Simulation summary

ScAg₂Al₃ (P6/mmm) by HSE06 -> calculated VBM–CBM gap 0.0 eV
ScZrSi (P4/nmm) by MACE-MPA-0 (machine-learned potential) -> bulk modulus K 92 GPa
MgRhCu₂ (P4/mmm), neutral interstitial H, simulation box of 32 atoms by HSE06 -> D(E) averaged from about 0.4 eV below to about 0.4 eV above EF 0.293 states/eV per atom
CdZn₅S₂Se₄ (P3m1) by r²SCAN -> unit-cell parameter a 3.995 Å, lattice parameter c 19.63 Å
Rb₂HgC₄N₄ (I4₁/amd), neutral interstitial O, simulation box of 44 atoms by r²SCAN -> total spin magnetic moment of the cell 2 Bohr magnetons, largest local magnetic moment (spin contribution) 1.720 Bohr magnetons
ZrNiGe (Pnma), (100) surface plane, 9.8 Å slab by PBEsol -> surface energy 2.4 J m-2
GeBi₄Te₇ (P3̄m1) by DD-PBE0+SOC -> calculated highest occupied to lowest unoccupied eigenvalue gap 0.050 eV
Hf₃Ta₂S₅Se₅ (P3m1), As substitutional on S (site 1 of 5), 1 of 15 replaced by rVV10 -> D(E) averaged from about 0.4 eV below to about 0.4 eV above EF 0.335 states/eV per atom
La₃YZn₃Ga (R3m) by PET-OMat-S (machine-learned potential) -> formation energy per atom -0.4 eV atom⁻¹
ZnHg7Se4Te4 (P3m1) by MS1 (remark: doubtful: it includes the strain energy of another functional's geometry) -> formation energy per atom -0.2 eV atom⁻¹
ScAu8Ga2 (P-1), (010) surface, 9.8 Å film by r²SCAN -> D(E) averaged from about 0.2 eV below to about 0.2 eV above EF 0.316 states/eV per atom
InGaAsSb (P3m1) by optB88-vdW (remark: doubtful: it includes the strain energy of another functional's geometry) -> formation energy per atom -0.2 eV atom⁻¹
SbTaO₄ (Pnna), W substitutional on Ta, 1 of 8 replaced by r²SCAN+rVV10 (remark: doubtful: it includes the strain energy of another functional's geometry) -> substitution energy 3.6 eV
A15 Mo₃Pt (Pm3̄n), W substitutional on Mo, 1 of 24 replaced by HSE06 -> D(E) averaged from about 0.4 eV below to about 0.4 eV above EF 0.815 states/eV per atom
Ti₄NbGa₃ (I4/mcm) by SevenNet-l3i5 (machine-learned potential) -> arithmetic mean of the Voigt and Reuss shear moduli 33.45 GPa, Hill-averaged Young's modulus 91.24 GPa, elastic stiffness coefficient c11 184.1 GPa, elastic stiffness coefficient c12 84.22 GPa, elastic stiffness coefficient c13 73.16 GPa, elastic stiffness coefficient c33 175.9 GPa
Hf₂TiN₂ (C2/m) by r²SCAN -> unit-cell parameter a 10.05 Å, b lattice parameter 4.616 Å, lattice parameter c 6.152 Å, density 11.04 g cm⁻³, average nearest-neighbour interatomic distance 2.109 Å, lattice angle β of the conventional cell 114.1 degrees
Hf₂S₃Se (Pm), 2D sheet, 2L by r²SCAN+D3(BJ) -> cleavage energy 0.3 J m-2
Co₄Al₂Si₃Ge (Cm) by PBEsol -> calculated VBM–CBM gap 0.0 eV
TaW₂SnS₈ (Imm2), neutral interstitial F, simulation box of 24 atoms by r²SCAN+rVV10 (remark: doubtful: the cells may differ in a second way, such as a distortion that only some of them made, so their differences needn't come from the stated change) -> D(E) averaged from about 0.4 eV below to about 0.4 eV above EF 0.094 states/eV per atom
Ba₈Ca (I4/mmm), (101) surface plane, 11.2 Å slab by MS-B86bl -> D(E) averaged from about 0.2 eV below to about 0.2 eV above EF 1.877 states/eV per atom
pseudo-scheelite CsO₄I by HSE03+SOC -> calculated VBM–CBM gap 4.6 eV
InTeH (P1) by HSE06+D3(BJ) -> calculated largest energy gap near the Fermi level 2.057 eV, calculated highest occupied to lowest unoccupied eigenvalue gap 2.057 eV
VMo (Pm3̄m), (110) surface plane, 8.6 Å slab by r²SCAN -> vacuum work function 4.6 eV
YScCS (P63mc), N substituting for C, 1 in 8 by HSE06 -> calculated largest energy gap near the Fermi level 0.485 eV, calculated highest occupied to lowest unoccupied eigenvalue gap 0.000 eV
Hf₂VIn (P4/mmm) by PBEsol -> D(E) averaged from about 0.4 eV below to about 0.4 eV above EF 1.108 states/eV per atom
LaCoBN (P4/nmm), (100) surface, 12.9 Å film by PBEsol -> surface energy 2.0 J m-2
SrNiSi₃ (I4mm), (100) surface plane, 8.3 Å slab by r²SCAN (remark: doubtful) -> D(E) averaged from about 0.2 eV below to about 0.2 eV above EF 0.401 states/eV per atom
CrB-type NiB, C substitutional on B, 8.33% C substitution by vdW-DF -> D(E) averaged from about 0.4 eV below to about 0.4 eV above EF 0.365 states/eV per atom
Au₈In (C2/m) by PBEsol -> formation energy per atom -0.1 eV atom⁻¹
TaSnSSe₃, 2D sheet by AM05 (remark: doubtful) -> vacuum work function 5.1 eV
LaPd₄Ag₂ (I4/mmm), neutral La vacancy, 28-site supercell, all Δμ = 0 relative to the elemental phases by SOGGA (remark: doubtful: it includes the strain energy of another functional's geometry) -> defect formation energy 5.9 eV
MgCdZnSe₃ (P3m1), (112̄0) surface plane, 6.2 Å slab by r²SCAN -> CBM depth below vacuum 3.6 eV